First-principles data

According to mBEEF, Ba4MnTaO8 (space group No. 65) has a maximum local spin moment of 3.742 Bohr magnetons.